In₂Al₂PSb₃ (space group P3m1, #156); PET-MAD-S 1.6 (machine-learned potential); V/N 30 Å³ per atom